Formula; Space group; System; Theory; Surface formation energy [J/m^2]
tetragonal Ni4PtSc5; P4/mmm; (1 1 0) surface, 8.9 Å film; PBEsol; 1.42